DFT results

| Crystal | Symmetry | System | measured | Theory | Remark | Result |
|---|---|---|---|---|---|---|
| MnFe$_5$PdNi$_3$ | P4mm | - | - | SOGGA | - | electronic DOS in a window of about ±0.4 eV centered on the Fermi energy 0.976 states/eV per atom; electron spin polarization in an energy window around E$_F$ -35.28 %; highest spin magnetic moment among all atomic sites 2.988 μ_B |
| Na$_3$MoO$_3$F$_3$ | R3 | - | - | PBEsol | - | calculated energy band gap 3.99 eV |
| Au2AgZn | P4/mmm | (110) surface, 6.3 Å film | - | HSE12s | doubtful: it includes the strain energy of another functional's geometry | surface energy 0.86 J/m2 |
| MgCd2Zn4S7 | Cm | neutral S vacancy (site 1 of 7), 28-atom cell, from the pure elements | - | PBEsol | - | defect formation enthalpy ΔH$_f$ 3.86 eV |
| CaPt3P | Pm | - | - | r2SCAN | - | lattice constant a 4.012 Å; b 4.012 Å; c 5.426 Å |
| Ni6Cu5Al | Immm | (001) surface, 10.7 Å film | - | SevenNet-0 (machine-learned potential) | - | surface energy 1.75 J/m2 |
| Ag2CdP2S6 | - | neutral P-on-S antisite in a sheet, 33-atom cell | - | HSE06 | - | thickness between the outermost atoms 3.779 Å; maximum host-atom displacement 0.222 Å |
| (001) Ti$_2$Rh surface | I4/mmm | 9.7 Å thick film | bulk Ti2Rh (phase not stated): band gap = 0 eV (a metal, no gap) | HSEsol | - | calculated energy band gap 0.00 eV |
| Co$_2$Ni | I4$_1$/amd | - | - | PBEsol | - | lattice constant a 3.473 Å; c 20.67 Å; mass density 9.407 g/cm³; mean distance to the closest neighbouring atom 2.434 Å; smallest interatomic separation 2.434 Å |
| Ta$_3$InB$_2$ | P6$_3$/mmc | point defect Hf$_\text{Ta}$ (3-fold site), 1 of 18 replaced | - | r2SCAN | - | electronic DOS in a window of about ±0.4 eV centered on the Fermi energy 0.273 states/eV per atom |
| (001) KAl$_2$NbO$_6$ surface | C2/c | 5.7 Å thick film | - | HISS+SOC | - | ionisation energy 7.74 eV |
| Sb$_3$Se$_4$ | R-3m | - | - | r²SCAN+rVV10 | - | calculated energy band gap 0.00 eV |
| LaYNi$_4$Ga$_2$ | P-6m2 | point defect Cu$_\text{Ni}$ (next to 3 Ga, 1 La, 3 Ni and 3 Y), 1 of 16 replaced | - | r2SCAN | - | lattice constant a 4.147 Å; c 9.307 Å; average nearest-neighbor distance at the 10-coordinate dopant site 2.719 Å; relative change in volume per atom 0.408 % |
| (110) La$_3$Pt$_2$NiZnSn$_2$ surface | Amm2 | 7.8 Å thick film | - | r2SCAN | doubtful: the average over energy may be far from the value at the Fermi level itself, and can even change the other way | electronic DOS in a window of about ±0.2 eV centered on the Fermi energy 0.511 states/eV per atom |
| RuPtAgAl | F-43m | neutral point defect Ru$_\text{Pt}$, 32-atom cell, chemical potentials of the pure elements | - | PBEsol | - | defect formation enthalpy ΔH$_f$ 1.43 eV |
| CaYSn$_2$ | P4/mmm | point defect La$_\text{Y}$, 25% La-doped | - | PBEsol | - | electronic DOS in a window of about ±0.4 eV centered on the Fermi energy 0.592 states/eV per atom |
| In$_2$Al$_{10}$P$_4$Bi$_3$As$_5$ | P1 | - | - | PBEsol | - | ΔH$_f$ -0.25 eV atom⁻¹ |
| Mg6RhAg2 | P-3m1 | neutral Rh-on-Ag antisite, 36-atom cell | - | PBEsol | - | electronic DOS in a window of about ±0.4 eV centered on the Fermi energy 0.378 states/eV per atom |
| La$_5$GeSi$_2$ | Fmmm | - | - | r2SCAN | - | electronic DOS in a window of about ±0.4 eV centered on the Fermi energy 0.964 states/eV per atom |
| Cs$_3$RbAg$_2$Bi$_2$ | Pm | neutral point defect V$_\text{Bi}$ (site 2 of 2), 32 atoms per supercell | - | HSE12 | - | calculated largest spacing between adjacent energy levels near the Fermi level 0.672 eV; calculated highest occupied to lowest unoccupied eigenvalue gap 0.557 eV; net spin magnetization integrated over the cell 1 μ_B; highest spin magnetic moment among all atomic sites 0.026 μ_B |
| Nb2RhCo2 | P4/mbm | (100) surface, 6.7 Å film | - | r2SCAN | - | electron work function 4.06 eV |
| (001) RuGa$_2$ surface | Fddd | 13.0 Å thick film | - | LDA | doubtful: it includes the strain energy of another functional's geometry | surface energy 2.08 J/m2 |
| ZrRhCuIn | F-43m | - | - | PET-OMAD-S (machine-learned potential) | - | longitudinal wave velocity of the polycrystalline aggregate 4.605 km/s; aggregate shear-wave velocity V$_S$ 2.019 km/s; Θ$_D$ (elastic) 267.2 K |
| La$_2$IrAu$_3$Ga$_4$ | P-4m2 | neutral point defect V$_\text{Au}$ (5-fold site), 30 atoms per supercell | - | HISS | - | electronic DOS in a window of about ±0.4 eV centered on the Fermi energy 0.462 states/eV per atom |